Computed values

rev-vdW-DF2 predicts that the oxygen atom adsorbed on the Al termination of RuAl(100) (oxygen in the energetically favored site, area density 1.4 nm⁻²) has a maximum displacement of the host atoms of 0.23 Å and an elastic strain energy stored in the host lattice of 0.45 eV.

RPBE predicts that Al solute at the Rh(111)∥bcc-Ta(110) CSL interface (1 solute per 0.75 nm², 6:5 surface unit cell match, twist angle 19.5°, Ta strain -0.4% and -2.4%) (remark: not checked against measurements; an idealized interface, with no sites tried inside the Ta) has an energy change on moving the solute from a substitutional site in bulk Rh to the most stable segregation site of -0.05 eV.